DFT results

CuPt-ordered Ga2PAs [R3m], (11-20) surface, 6.0 Å film by PET-OMat-S (machine-learned potential) → surface energy 0.66 J/m²
VCoSi [Pnma], (100) surface, 8.8 Å film by GGA-PBEsol → surface energy 3.48 J/m²
L11 CoPt(11-20) surface, 5.4 Å slab by MACE-MPA-0 (machine-learned potential) → surface energy 2.01 J/m²
zinc-blende GeSi(110) surface, slab thickness 5.9 Å, H-passivated by rSCAN → ionization potential 4.90 eV
OsPTi [P31m], He_i[0], 27-site supercell by r²SCAN → density of states within about 0.4 eV of the Fermi level 0.449 states/eV per atom
PdPtSi [I-4m2], Au_Pt, substitution level 1/8 by GGA-PBEsol → lattice constant a 4.050 Å, lattice constant c 5.598 Å, mean distance from the doped site to its 4 nearest neighbours 2.522 Å, change in volume per atom 0.937 %
GeNi2Si(010) surface [Pmn2_1], 16.2 Å slab by LDA → density of states within about 0.2 eV of the Fermi level 0.445 states/eV per atom
Hf3NbSi8Ti4 [Pmm2] by LDA (VWN) → density of states within about 0.4 eV of the Fermi level 0.577 states/eV per atom
BeZn2SSe2 [P3m1], (11-20) surface, 5.7 Å film by r²SCAN → surface energy 0.39 J/m²
Sr2CoH6 [Fm-3m], (111) surface, 8.6 Å film by GGA-PBE → work function 1.34 eV
rock-salt scandium(III) nitride(110) surface [Fm-3m], 16.0 Å slab by r²SCAN+rVV10 → electron affinity 3.12 eV
Se4SnTi [P3m1], Cr_Sn, substitution level 1/4 by r²SCAN+rVV10 (remark: doubtful: the moment doesn't fit the electron count, so bands are partly filled on this k-mesh) → net spin moment of the cell 2.448 μB, largest spin moment on one atom 2.829 μB
C7GeSi6Sn2 [P3m1], V_C[0] (site 7 of 7), 48-site supercell by GGA-PBE → density of states within about 0.4 eV of the Fermi level 0.186 states/eV per atom
HfSe2, sheet by MS2 → density of states within about 0.4 eV of the Fermi level 0.073 states/eV per atom
double perovskite Ba2LiO6Re by GGA-PBEsol → volume 13.3 Å³ per atom
AuCuSn, slab model of the (001) surface, thickness t ≈ 13 Å by GGA-PBE → work function 4.50 eV